Simulation summary

| formula | system | method | remark | maximum harmonic frequency ω_max [1/cm] |
|---|---|---|---|---|
| [Ir(C2H8N2)(H2O)4]3+ (solvent: water) | octahedral, singlet, ligand bound by 2 amine N; ligand, in any protonation state: ethylenediamine | B3LYP-D4/C-PCM with no outer waters | - | 3775 |
| [Sn(C2O4)(OH)3(H2O)]- (solvent: water) | distorted octahedral, singlet, ligand bound by 2 carboxyl O; ligand, in any protonation state: oxalate | B3LYP-D4/C-PCM with no outer waters | - | 3802 |
| [Cd(C2H5O7P2)(H2O)4]- (solvent: water) | octahedral, singlet, ligand bound by 2 phosphoryl O, protonated at alcohol O and phosphoryl O; ligand, in any protonation state: 1-hydroxyethane-1,1-diphosphonate | B3LYP-D4/C-PCM with no outer waters | - | 3828 |
| [Ge(C2H3NO2)(OH)3]- (solvent: water) | trigonal bipyramidal, singlet, ligand bound by 1 O on N and 1 carbonyl O; ligand, in any protonation state: acetohydroxamate | B3LYP-D4/C-PCM with no outer waters | - | 3806 |
| aqueous-phase [Ag(C3H4N2)2]+ | linear, singlet, ligand bound by 2 ring N, protonated at ring N ×2; ligand, in any protonation state: pyrazole | B3LYP-D4/C-PCM with no outer waters | - | 3601 |
| aqueous-phase [Cu(C5HF6O2)(H2O)4]+ | octahedral, doublet, ligand bound by 2 carbonyl O; ligand, in any protonation state: hexafluoroacetylacetonate | B3LYP-D4/C-PCM with no outer waters | - | 3842 |
| [Ge(C2O4)2(OH)(H2O)]- (solvent: water) | octahedral, singlet, ligand bound by 4 carboxyl O; ligand, in any protonation state: oxalate | B3LYP-D4/C-PCM with no outer waters | - | 3789 |
| aqueous [Pb(C2O4)2]²⁻ | distorted pyramidal, with the ion at the apex, singlet, ligand bound by 4 carboxyl O; ligand, in any protonation state: oxalate | B3LYP-D4/C-PCM with no outer waters | - | 1642 |
| [WO2(C2HO4)(C2O4)(H2O)]- (solvent: water) | distorted octahedral, singlet, ligand bound by 3 carboxyl O, protonated at carboxyl O; ligand, in any protonation state: oxalate | B3LYP-D4/C-PCM with no outer waters | - | 3786 |
| aqueous-phase [Sb(H2PO4)2(OH)(H2O)] | seesaw, singlet, ligand bound by 2 phosphoryl O, protonated at phosphoryl O ×4; ligand, in any protonation state: phosphate | B3LYP-D4/C-PCM with no outer waters | - | 3813 |
| aqueous [RuO2(H2PO4)(OH)(H2O)] | trigonal bipyramidal, singlet, ligand bound by 1 phosphoryl O, protonated at phosphoryl O ×2; ligand, in any protonation state: phosphate | B3LYP-D4/C-PCM with no outer waters | a closed shell was kept, though an open one is lower | 3772 |